First-principles data

- Cl-covered Si(001)-2×1 with rebonded SB steps, reaction GeH2(g) + Cl* → GeH2Cl* (insertion in a surface bond) at a surface Si atom that is rebonded to a step, 4.73 nm² cell: transition-state theory on HSE06-D3(BJ)//r2SCAN+rVV10 with a ωB97M-V cluster correction (remark: not checked against measurements) log10 of the surface reaction rate constant in s⁻¹, starting from the adsorbed state, at 800 °C 6.9, log10 of the surface reaction rate constant in s⁻¹, starting from the adsorbed state, at 1000 °C 7.9
- α-cristobalite SiO$_2$(101) with 4.9 Q3 silanols (single Si-OH) per nm², reaction O-H* + SiMe2(NMe2)2 → O-SiMe(NMe2)2* + CH4 (first ligand exchange), 1.63 nm² surface cell: transition-state theory on r2SCAN+rVV10 (remark: this method missed its lab check on barriers) log10 of the surface reaction rate constant in s⁻¹, starting from the adsorbed state, at 100 °C -14.1, log10 of the surface reaction rate constant in s⁻¹, starting from the adsorbed state, at 200 °C -8.4, log10 of the surface reaction rate constant in s⁻¹, starting from the adsorbed state, at 300 °C -4.6, log10 of the surface reaction rate constant in s⁻¹, starting from the adsorbed state, at 400 °C -2.0
- otherwise clean Si(001)-2×1 with one Ge atom at the nearest like top-layer site not bonded to the site, reaction SiH2* → SiH* + H* (decomposition of an adsorbed fragment; the group's H moves to a surface Si atom that is two bonds from its site) bridging the two atoms of one dimer (Si and Si), 2.36 nm² surface cell: transition-state theory on r2SCAN+rVV10 (remark: this method missed its lab check on barriers; the path was followed in a higher electronic state) log10(k/s⁻¹) at 400 °C 5.3, log10(k/s⁻¹) at 600 °C 7.1, log10(k/s⁻¹) at 800 °C 8.2, log10(k/s⁻¹) at 1000 °C 9.0